First-principles data

* Co3Ag2Ni3 (P3m1): EAM (force field) isotropic shear modulus μ (Hill approximation) 43.81 GPa, Hill-averaged Young's modulus 118.3 GPa, single-crystal elastic constant C11 194.3 GPa, single-crystal elastic constant C12 112.8 GPa, single-crystal elastic constant C13 85.87 GPa, single-crystal elastic constant C33 227.7 GPa